First-principles data

Zn3S2Se (space group #156), +1% (0001) biaxial strain by Stillinger-Weber (force field) => E_strained − E_unstrained 1.675 meV/atom, mean biaxial stress (tension positive) 1.293 GPa
SnSiO4 (space group Cmmm), +3% biaxial strain in the (001) plane by PBEsol => E_strained − E_unstrained 20.39 meV/atom, mean biaxial stress (tension positive) 10.63 GPa
IrPtSi4 (iridium platinum silicide) (space group #123), [100]–[001] shear strain: +1.5% by PET-OMat-S (machine-learned potential) => E_strained − E_unstrained 0.226 meV/atom, shearing stress 0.268 GPa
Zr2TiC (space group P63/mmc), -0.8% biaxial strain in the (0001) plane by PET-OMat-S (machine-learned potential) => E_strained − E_unstrained 1.909 meV/atom, mean biaxial stress (tension positive) -2.210 GPa